DFT results

crystal & case & theory & remark & result \\
\hline
rearranged bare (010)-oriented beta-Ga$_2$O$_3$ surface after adsorbing 7.3 × 10¹⁴ H atoms/cm² & 1.37 nm² surface cell & r²SCAN+rVV10 & a rebuilt layer, which a real surface needn't reach & mean net atomic charge (Bader) before modification, surface Ga that gains 1 added H neighbours 1.91 e; mean net atomic charge (Bader) after modification, surface Ga with 1 added H neighbours 1.70 e; average initial length of the Ga–O back bonds left unbroken by the modification, for surface Ga atoms that bond to 1 added H 1.925 angstrom; post-modification average Ga–O back-bond distance (unbroken bonds) at surface Ga sites with 1 added H 1.927 angstrom \\
Si(110) bearing one H per top Si atom, following adsorption of 3.2 HF per nm² & 1.25 nm² surface cell & r²SCAN+rVV10 & a rebuilt layer, which a real surface needn't reach & mean net atomic charge (Bader) before modification, surface Si that gains 1 added H neighbours 0.45 e; mean net atomic charge (Bader) after modification, surface Si with 1 added H neighbours 1.16 e; starting mean length of the surviving Si–Si back bonds at surface Si to which 1 added H will be bonded 2.349 angstrom; mean bond distance from surface Si carrying 1 added H to its back-bonded Si neighbours, intact bonds, after modification 2.342 angstrom \\
Y$_2$O$_3$(111) (bixbyite phase, hydroxylated, 3.1 μ-OH/nm²) + 0.5 adsorbed HF/nm² & 1.94 nm² surface cell & r²SCAN+rVV10 & - & mean net atomic charge (Bader) before modification, surface Y that gains 1 added F neighbours 2.21 e; mean net atomic charge (Bader) after modification, surface Y with 1 added F neighbours 2.25 e; average initial length of the Y–O back bonds left unbroken by the modification, for surface Y atoms that bond to 1 added F 2.345 angstrom; post-modification average Y–O back-bond distance (unbroken bonds) at surface Y sites with 1 added F 2.424 angstrom \\
N-covered Cu(110) at a coverage of 16.7 N atoms/nm², starting from the clean surface & 0.72 nm² surface cell & r²SCAN+rVV10 & a rebuilt layer, which a real surface needn't reach; the slab may be too thin & mean net atomic charge (Bader) before modification, surface Cu that gains 2 added N neighbours 0.00 e; mean net atomic charge (Bader) after modification, surface Cu with 2 added N neighbours 0.49 e; starting mean length of the surviving Cu–Cu back bonds at surface Cu to which 2 added N will be bonded 2.513 angstrom; mean bond distance from surface Cu carrying 2 added N to its back-bonded Cu neighbours, intact bonds, after modification 2.648 angstrom \\
F-covered Al(110) at a coverage of 2.2 F atoms/nm², starting from the clean surface & 0.90 nm² surface cell & r²SCAN+rVV10 & - & mean net atomic charge (Bader) before modification, surface Al that gains 1 added F neighbours -0.07 e; mean net atomic charge (Bader) after modification, surface Al with 1 added F neighbours 0.98 e; starting mean length of the surviving Al–Al back bonds at surface Al to which 1 added F will be bonded 2.789 angstrom; mean bond distance from surface Al carrying 1 added F to its back-bonded Al neighbours, intact bonds, after modification 2.856 angstrom \\
Si$_{0.5}$Ge$_{0.5}$(100)-(2×1), with one H on each dimer atom, after replacing 3.3 H per nm² by Br & 1.23 nm² surface cell & r²SCAN+rVV10 & one random arrangement of the alloy & mean net atomic charge (Bader) before modification, surface Si that gains 1 added Br neighbours 0.86 e; mean net atomic charge (Bader) after modification, surface Si with 1 added Br neighbours 0.75 e; average bond length d$_{avg}$ of unbroken back bonds to Ge and Si (pre-modification, surface Si that bonds to 1 added Br) 2.398 angstrom; average length of intact back bonds to Ge and Si after modification, for surface Si bonded to 1 added Br 2.399 angstrom \\
F-decorated MoS$_2$ single layer, 2.9 F adatoms per nm² & 1.40 nm² surface cell & r²SCAN+rVV10 & a rebuilt layer, which a real surface needn't reach; its electronic state is in doubt & average Bader atomic charge before the modification, for lifted surface Mo bonded to 3 of the added F 1.33 e; final mean Bader charge on lifted surface Mo with 3 bonds to added F 2.35 e; mean interatomic distance r(Mo–S) in the unmodified structure for back bonds that remain intact when surface Mo binds 3 added F and is lifted 2.403 angstrom; average length of the remaining back bonds to S on the modified surface, for lifted surface Mo binding 3 added F 2.236 angstrom \\
siloxane-bridged α-quartz SiO$_2$(0001) with 7.0 HF/nm² adsorbed on the bare surface & 1.44 nm² surface cell & r²SCAN+rVV10 & a rebuilt layer, which a real surface needn't reach & mean net atomic charge (Bader) before modification, surface Si that gains 1 added F neighbours 3.35 e; mean net atomic charge (Bader) after modification, surface Si with 1 added F neighbours 3.36 e; average initial length of the Si–O back bonds left unbroken by the modification, for surface Si atoms that bond to 1 added F 1.606 angstrom; post-modification average Si–O back-bond distance (unbroken bonds) at surface Si sites with 1 added F 1.610 angstrom \\
hydroxylated monoclinic HfO$_2$($\bar{1}$11) at 2.3 terminal and 2.3 bridging OH per 100 Å², after adsorbing 6.1 HF per 100 Å² & 1.31 nm² surface cell & r²SCAN+rVV10 & a rebuilt layer, which a real surface needn't reach & average Bader atomic charge before the modification, for lifted surface O bonded to 1 of the added H -1.25 e; final mean Bader charge on lifted surface O with 1 bonds to added H -1.20 e \\
hydroxylated α-Al2O3(0001), with 15.3 bridging OH per nm², after adsorbing 1.5 HF per nm² & 1.37 nm² cell & r²SCAN+rVV10 & a rebuilt layer, which a real surface needn't reach & mean net atomic charge (Bader) before modification, surface Al that gains 1 added F neighbours 2.60 e; mean net atomic charge (Bader) after modification, surface Al with 1 added F neighbours 2.60 e; average initial length of the Al–O back bonds left unbroken by the modification, for surface Al atoms that bond to 1 added F 1.896 angstrom; post-modification average Al–O back-bond distance (unbroken bonds) at surface Al sites with 1 added F 1.885 angstrom \\
initially bare amorphous InGaZnO$_4$ surface at hydrogen coverage of 6.9 atoms nm⁻² & 1.16 nm² surface cell & r²SCAN+rVV10 & a rebuilt layer, which a real surface needn't reach; one patch of a glass that a learned potential made & mean net atomic charge (Bader) before modification, surface O that gains 1 added H neighbours -1.25 e; mean net atomic charge (Bader) after modification, surface O with 1 added H neighbours -1.27 e; mean length of the intact back bonds to Ga, In, Zn before the modification (surface O bonded to 1 H of the added atoms) 1.906 Å; mean length of the intact back bonds to Ga, In, Zn after the modification (surface O bonded to 1 H of the added atoms) 1.939 Å \\
I/NiAl(110) with 4.3 I atoms nm⁻² adsorbed on the originally clean surface & 0.92 nm² surface cell & r²SCAN+rVV10 & - & mean net atomic charge (Bader) before modification, surface Ni that gains 1 added I neighbours -1.81 e; mean net atomic charge (Bader) after modification, surface Ni with 1 added I neighbours -1.61 e; average initial length of the Ni–Al back bonds left unbroken by the modification, for surface Ni atoms that bond to 1 added I 2.448 angstrom; post-modification average Ni–Al back-bond distance (unbroken bonds) at surface Ni sites with 1 added I 2.461 angstrom \\